Calculated properties

bare a-InGaZnO4, surface Zn atom (bonded to 3 O, and to O of the adsorbate; 1.8 Å below the adsorbate-free surface's top heavy atom) beside intact adsorbed dicobalt hexacarbonyl tert-butylacetylene, coverage 0.86 per nm² by HSE06 ΔSCF on r2SCAN+rVV10 geometries (remark: its lab check passed, but had no case like this; one small patch, and a learned potential made the glass) → Zn 2p3/2 core-level shift with respect to the substrate line 0.63 eV